Calculated properties

At the HSE06 on r2SCAN geometries level, an O atom (bonded to 3 In and 1 Zn; 2.58 Å from the defect) at an O vacancy holding one H (charge -1; as H on metal; the missing O was bonded to 2 In and 1 Zn; nearest metals In at 1.6 Å, In at 1.8 Å, Zn at 2.3 Å, In at 3.2 Å and In at 3.3 Å) in amorphous oxide of In and Zn in the atomic ratio 1:1 (remark: such values missed their lab check; a learned potential made the glass; the structure isn't a minimum in HSE06; it may ionize in a larger cell; metals trap two of the electrons, and in HSE06 such forms are almost never as stable as charge +1) shows a C_Q(¹⁷O) of -1.48 MHz.

According to PBEsol, polar orthorhombic (Pca21) Hf0.5Zr0.5O2 with Ta on 6.25% of the cation sites and N on 3.12% of the anion sites (stress-free, one quasi-random Hf15Zr15Ta2O62N2 cell) (remark: not checked against measurements) has an average ion-clamped dielectric constant ε∞ of 5.51.

According to HSE06-D3(BJ) on r2SCAN+rVV10 geometries, a bilayer of H-WSTe (Te-W-S from the bottom) on WSe2 in AbA AbA stacking (sites lettered from the bottom, anions in capitals, strained to a common lattice) (remark: not checked against measurements; sensitive to the layer spacing, which this method didn't relax) has an energy difference ΔE with respect to the AbA BcB stacking order of 131.94 meV per unit cell.

At the PBEsol ΔSCF on r2SCAN+rVV10 geometries level, a surface Si atom (bonded to 3 Si, and to C of the adsorbate; level with the adsorbate-free surface's top heavy atom) beside reacted C2H4 (turned into C2H5 (with H from the slab, on Si)) on Si(100)-(2×1):H with H–Si–Si–H dimers (surface coverage 0.85 nm⁻²) (remark: other products may be lower) shows a Si 2p3/2 binding energy (referenced to the vacuum level of the adsorbate-free surface, calibrated to one measured line) of 104.16 eV and a ΔBE(Si 2p3/2) vs. the substrate peak of 0.17 eV.

At the r2SCAN+rVV10 level, HNCO(ads) on clean Cu(111) (coverage 1.14 × 10¹⁴ cm⁻², molecular state) shows a shortest N_ads–Cu_surf bond distance of 2.02 Å, a shortest C_ads–Cu_surf bond distance of 1.97 Å, a largest change in d(C–N) from the free to the adsorbed molecule of 0.160 Å, a largest change in d(C–O) from the free to the adsorbed molecule of 0.036 Å and a largest change in d(N–H) from the free to the adsorbed molecule of 0.019 Å.

According to optB88-vdW//r2SCAN+rVV10, the reaction AlEt3 → AlC4H9* + C2H5* + H* (in which further bonds part too; AlEt3 = triethylaluminium) on clean (0001) surface of ruthenium (slab cell with a surface area of 1.01 nm²) (remark: not checked against measurements) has a reaction energy from the separated reactants to the adsorbed products of -2.82 eV.

At the CCSD(T)//ωB97X-D3(BJ) level, the gas-phase dissociative electron attachment e⁻ + Mg(OH)(OMe) → Mg(OMe) + OH⁻ (remark: not checked against measurements) shows a thermodynamic energy threshold E_thr at 0 K of 2.94 eV.

At the RPBE on r2SCAN geometries level, Mo-site Ag in Mo₂N (dimolybdenum nitride) [#141] (remark: not checked against measurements; the host's order may not be its lowest; the perfect host can distort, which makes this less sure; the ideal crystal is unstable in this method; may not be converged with the cell's size) shows a defect formation energy of dissolved Ag, chemical potentials fixed by bulk Ag and bulk Mo of 1.40 eV.

According to r2SCAN-D4/SMD//B3LYP-D4, the aqueous oxidation of the Si-C bond of Si(OH)3-CH2SiH3 (a cluster model of SiC or SiCO) by HO2⁻ (3 further explicit waters, etchant at 1 mol/L, multistep oxidation) (remark: this method missed its lab check) has a Gibbs free energy of activation ΔG‡ at 25 °C for the greatest climb from the reactants or any previously reached minimum of 74.9 kJ/mol and a log10 of the Eyring rate constant per bond (s⁻¹) at 25 °C and 1 M etchant of -0.3.

According to r2SCAN+rVV10, the reaction [C4H9S]* + Mo(C6H6)2 → [C4H9S]Mo(C6H6)* + C6H6 at a full inhibitor layer of butanethiol (bound by BuSH → C4H9S* + ½ H2; 5.6 per nm²), less one molecule per cell, on pristine (100) surface of TiN (slab cell with a surface area of 1.78 nm²) (remark: not checked against measurements; from a constrained structure, not a true saddle; the reference layer relaxed to a lower form) has a reaction barrier from the adsorbed state of 3.41 eV.

According to PBEsol ΔSCF on r2SCAN geometries, Hf-site Al next to interstitial H in monoclinic hafnium oxide (charge 0, atom: O with 3 Hf at 2.05 to 2.11 Å, 2.9 Å from the defect) (remark: such values missed their lab check) has an O 1s core-level shift relative to the same site in the perfect crystal of -0.60 eV and a ΔEB(O 1s) relative to the perfect-crystal O site average of -0.36 eV.

According to ωB97M-V//ωB97X-D3(BJ), gas-phase decomposition of the WCl₅(NCO)⁻ anion to NCO⁻ and neutral WCl₅ (remark: not checked against measurements; far from the other functionals) has an E_diss at 0 K of 3.24 eV.

According to RPBE on rescaled r2SCAN geometries, a freestanding 0.62-nm-thick (111)-oriented thin film of NiSi₂ (nickel disilicide) [#225] (6 atomic layers, Si termination top and bottom, bulk-truncated d12(Si–Ni) = 0.78 Å, ordered O adatoms (8 nm⁻²) on the top face only) has a Fermi-level DOS normalized per conductor atom of 0.331 states/(eV atom).

At the PBEsol ΔSCF on r2SCAN+rVV10 geometries level, a Si atom (in C4H12NSi; bonded to 2 C and N, and to O of the surface) of reacted SiMe2(NMe2)2 (split into C4H12NSi (on Al and O) and C2H6N (on Al)) on pristine α-Al₂O₃(0001) (surface coverage 0.73 nm⁻²) (remark: its lab check passed, but had no case like this; other products may be lower) shows a Si 2p3/2 binding energy (referenced to the vacuum level of the adsorbate-free surface, calibrated to one measured line) of 106.59 eV.

According to ωB97X-D3(BJ), the transition state of the gas-phase ligand exchange Cu(iPr-amd) + AlCl3 → CuCl + Al(iPr-amd)Cl2 (singlet path, step 2 of 2; iPr-amd: N,N'-diisopropylacetamidinate) has a length of the Cu–N bond that is cleaved in the reaction of 2.64 Å, a Cu-N MBO (bond broken on reaction) of 0.04, a length of the Al–Cl bond that is cleaved in the reaction of 2.28 Å, an Al-Cl MBO (bond broken on reaction) of 0.69, a Cu–Cl distance (bond formed in the reaction) of 2.29 Å and a Mayer bond order of the Cu–Cl bond formed in the reaction of 0.53.

According to r2SCAN+rVV10, the 180° domain wall on (100) in tetragonal BaTiO3 (at -2.5% biaxial strain across the polar axis) (remark: not checked against measurements) has an EDW of 26.4 mJ/m², a domain-wall migration barrier per unit area of 129.7 mJ/m², a critical electric field for barrier-free rigid-wall translation at 0 K of 7.3 MV/cm, a ΔP across the domain wall of 99.3 μC/cm², an expansion normal to the domain wall of 1 pm and a largest Bloch-like polar displacement in the wall of 0.000 Å.

According to HSE06, O vacancy with 2 added F atoms near the amorphous Al₂O₃/amorphous InGaZn₄O₇ interface (0.2 Å into the a-InGaZn₄O₇ from interface 2) (remark: one site in one model; a lower structure may be missing; not checked against measurements) has a passivation energy gain relative to 2 free F atoms (positive = bound), for the Fermi level at EV in a-InGaZn₄O₇ of 5.05 eV and a −ΔE for the capture of 2 free F atoms, EF at midgap of a-InGaZn₄O₇ of 7.52 eV.

According to rev-vdW-DF2//r2SCAN+rVV10, the reaction Ge-H* + Si2H6 → Ge-SiH2(SiH3)* + H2 on Si₀.₅Ge₀.₅(100)-(2×1) slab with one H adsorbed on each atom of the surface dimers (slab cell with a surface area of 1.22 nm²) (remark: r2SCAN+rVV10 missed its lab check on barriers; one random arrangement of the alloy) has a reaction barrier from the adsorbed state of 1.76 eV and an ETS − E(separated reactants) of 1.41 eV.

At the r2SCAN+rVV10 level, WF₆(ads) on clean Mo(110) (coverage 0.89 per nm², reacted: split into WF5 (on Mo) and F (on Mo), 1 W-F bond opened) (remark: this method missed its lab check; other products may be lower) shows an E_ads for reactive adsorption from the gas phase (negative if exothermic) of -3.77 eV.

At the ωB97M-V//PBE0-D3(BJ) level, the gas-phase reaction [Bi(OH)3]2 → 2 Bi(OH)3 (remark: not checked against measurements) shows a ΔH_298K of dissociation of 88.9 kJ/mol, a Gibbs free energy of reaction at 298 K and 1 bar of 33 kJ/mol, a Gibbs free energy of reaction at 500 K and 1 bar of -7 kJ/mol and a Gibbs free energy of reaction at 700 K and 1 bar of -47 kJ/mol.

According to r2SCAN+rVV10, the reaction N-H* + Ti(OiPr)4 → N-Ti(OiPr)3* + iPrOH (first ligand exchange) on β-Si₃N₄(0001) with mixed NH₂ (6.0 per nm²) and NH (6.0 per nm²) termination (lateral cell area of 1.50 nm²) (remark: not checked against measurements) has an adsorption energy prior to reaction, negative for binding of -1.07 eV, a reaction energy from separated reactants to separated products of 0.05 eV, an E_rxn at the most stable site found (separated products vs. separated reactants) of -0.07 eV, a reaction energy to the adsorbed product state, referenced to the separated reactants, before desorption of -0.53 eV and a desorption energy of the gaseous product of 0.58 eV.

At the PBEsol ΔSCF on r2SCAN+rVV10 geometries level, a C atom (bonded to 2 H, O and C; one of 4 alike) of intact adsorbed Si(OEt)4 on pristine rhodium (111) substrate (surface coverage 1.01 nm⁻²) (remark: not checked against measurements; the hole is probably overscreened in this small cell) shows a core-level C 1s binding-energy shift (relative to C bonded to 2 H, O and C in gaseous Si(OEt)4, after adding the adsorbate-free surface's work function) of -0.18 eV.

According to HSE06//r2SCAN+rVV10, the removal of one surface atom as GaCl3(g) on Cl-adsorbed GaAs(110) (θ = 13.3 Cl/nm², initially adsorbate-free surface) (A = 1.35 nm² per surface cell) (remark: not checked against measurements; a rebuilt layer, which a real surface needn't reach; an upper bound) has a ΔE_removal at the most favorable site found, with any ligands drawn from the surface of 0.36 eV.

According to r²SCAN, As substituting for Si at the coincidence interface of C54 TiSi2(001) with Ru(0001) (solute areal density 1/(0.79 nm²), lattice-matched with 1:3 surface cells at a relative rotation of 29.9°, Ru lattice strained 2% and 1.4%, lattice parameters ordered a < b < c) (remark: not checked against measurements; an idealized interface, with no sites tried inside the Ru) has a min E_seg vs. substitutional solute in bulk TiSi₂ (E_seg < 0: segregation favored) of -0.07 eV.

At the r2SCAN+rVV10 level, one Y atom on free-standing pristine monolayer 1T-HfSe2 (at the transition state for passing through) (remark: the spin state depends on the k-mesh) shows a m_Hirshfeld(Y) of 0.01 μB and a total spin magnetic moment of 1 μB.

According to r²SCAN, an O atom (bonded to 2 In and 1 Ga; 3.41 Å from the defect) at an O vacancy (charge +2; the missing O was bonded to 2 In and 1 Ga; nearest metals Ga at 2.0 Å, In at 2.4 Å, Zn at 2.8 Å, Ga at 2.8 Å and In at 2.8 Å) in InGaZnO₄ in a low-density amorphous state at 4.75 g/cm³ (remark: such values missed their lab check; a learned potential made the glass; includes a lasting rearrangement of the glass; the sign means little, as η is near 1) has a C_Q(¹⁷O) of -4.37 MHz and an electric-field-gradient (EFG) asymmetry η of 0.98.

According to RPBE//rev-vdW-DF2, *SiHF₂ → *SiF₂ + *H on t-WSi₂(112) (tetragonal phase, Si-terminated) has a barrier height from the adsorbed reactant to the transition state of 0.72 eV.

At the r²SCAN level, RuAl (ruthenium aluminide) [#221] (fully relaxed (112)[1̄1̄1] shear deformation) (remark: past the first instability in r2SCAN) shows a min. Ru-Ru distance at max. stress (neighbors defined at zero strain) of 2.82 Å, a max. Ru-Ru interatomic distance at max. stress (zero-strain neighbor list) of 3.42 Å, a min. Al-Al distance at max. stress (neighbors defined at zero strain) of 2.82 Å, a max. Al-Al interatomic distance at max. stress (zero-strain neighbor list) of 3.42 Å, a shortest Ru–Al bond length at peak stress among bonds present in the unstrained crystal of 2.54 Å and a length of the longest original Ru–Al bond at the stress maximum of 2.70 Å.

At the transition-state theory on r2SCAN+rVV10 level, the reaction P-O + HCl → P-Cl + H-O of one molecule with one P-O bond in phosphosilicate glass (PSG) with P:Si = 1:8 (Si₃₂P₄O₇₄ model) (attack on P in one PO4 unit, breaking a representative 1.57 Å bond to the O that bridges 1 P and 1 Si at 122°) (remark: not checked against measurements; the glass is a bond-switching model; no tunnelling or back reaction) shows a lg A at 900 °C (prefactor A in s⁻¹, incl. ZPVE contribution) of 11.6.

According to HISS, a native Si interstitial in α-quartz silica [#154] (total magnetization (μB): 0 for q = +2, 1 for q = +1, metastable minimum for q = +1) has a configuration-coordinate difference ΔQ between the q = +2 and q = +1 equilibrium geometries of 8.77 amu^½ Å and a ΔR_max between charge states +2 and +1 of 0.85 Å.

At the ωB97X-D3(BJ) level, the TS for the gas-phase reaction of MoOF₄ with Si(OCH₃)(OSiH₃)₃ to give MoO(CH₃O)F₃ and SiF(OSiH₃)₃ (singlet path; second reactant: a molecular model of a methoxy group; surface modeled: silica) shows an unsigned imaginary frequency νi of 70 cm⁻¹ and a q_Hirshfeld (first reactant fragment) of 0.03 e.

According to scalar-relativistic r2SCAN, an isolated neutral Sb–Xe atom pair (lowest electronic state obtained, classical binary collision, repulsive part of the potential only, xenon on antimony at rest, incident energy in the lab frame) (remark: not checked against measurements) has a Sn(E = 208 eV) of 646 eV Å², a Sn(E = 623 eV) of 1200 eV Å², a Sn(E = 2078 eV) of 2240 eV Å² and a Sn(E = 6235 eV) of 3560 eV Å².